{"formula": "Ga7Fe5Sc", "sg": "Cm, #8", "case": "neutral vacant Fe site (Va_{Fe}) (next to 4 Fe and 6 Ga), 26-atom supercell, elemental reference states", "xc": "DFT (PBEsol)", "formation energy E_f [eV]": 1.6}